Computed values

Sr2(O2)F2 (C2/m), at 300 K; r²SCAN; 100 × F_cubic/F_harmonic at classical thermal displacements: 22; % of heat-carrying phonon scattering from 4ph processes: 12; Wigner coherence term as a percentage of total κ_L: 5
tetragonal PrOBr (P4/nmm), 600 K; r²SCAN+rVV10; 100 × F_cubic/F_harmonic at classical thermal displacements: 20; % of heat-carrying phonon scattering from 4ph processes: 16; Wigner coherence term as a percentage of total κ_L: 5